Computed values

Calculations on Mn2GeWO6 (space group P-1) with r2SCAN+U yield a magnetization M of 0.00 μ_B/atom.